We ran r2SCAN on the cobalt hafnium silicide Co2Hf3Si4 (C2/m) and found that its calculated E_gap is 0.00 eV. We ran PBEsol on a (010) slab of calcium chromium niobium oxide Ca2CrNbO6 (P2_1/c) (5.5 Å film) (remark: not the ground state) and found that its electron affinity is 2.86 eV. When a film with its surfaces parallel to the (101) planes of intermetallic SrNi4Sn2 (about 8 Å thick) is calculated with HSE06, the work function Φ is 3.68 eV. We ran r2SCAN+SOC on the molybdenum phosphide MoP2 (Cmc2_1) and found that its density of electronic states g(E) within roughly 0.4 eV on either side of the Fermi level is 0.165 states/eV per atom. We ran RS-DDH on Lu substituting for Ta in β-TaNO (P21/c) (6.25% Lu) and found that its calculated maximum gap around the Fermi energy is 1.868 eV, its calculated energy gap between occupied and unoccupied states is 0.477 eV, its cell spin magnetic moment is 2 Bohr magnetons and its max. atomic spin moment m_s is 0.457 Bohr magnetons. In the lab, undoped TaNO (P21/c) shows a band gap of 2.5 eV (approximate value). We ran HSE06 on intermetallic KMg3ZnBi3 (R3m) (remark: doubtful: it includes the strain energy of another functional's geometry) and found that its ΔE_f is -0.33 eV per atom. We ran HSE06 on monoclinic GeO2 (001) (7.0 Å film) and found that its calculated min. direct gap is 4.115 eV. As measured, bulk GeO2 (rutile, P42/mnm) has a band gap of 4.6 eV. When the (010) surface of Zr2Ti3Ge4 (P21/c) (10.3 Å film) is calculated with HISS (remark: doubtful: it includes the strain energy of another functional's geometry), the E_surf is 2.29 J/m2. When Lu_Y (next to 3 S and 3 Se) in Y8CSe3S4 (R-3m) (1 in 16) is calculated with HSE06, the density of electronic states g(E) within roughly 0.4 eV on either side of the Fermi level is 0.292 states/eV per atom. We ran r2SCAN on neutral Si_Cu in rhodium copper silicide Rh2CuSi (P4/mmm) (32-atom cell) and found that its density of electronic states g(E) within roughly 0.4 eV on either side of the Fermi level is 0.312 states/eV per atom. When SrPtGe3 (I4mm) is calculated with rVV10, the density of electronic states g(E) within roughly 0.2 eV on either side of the Fermi level is 0.332 states/eV per atom. We ran BEEF-vdW on intermetallic Co3Pd (P4/mmm) and found that its density of electronic states g(E) within roughly 0.4 eV on either side of the Fermi level is 1.143 states/eV per atom, its spin polarization near the Fermi level is -73.21 % and its max. atomic spin moment m_s is 1.799 Bohr magnetons.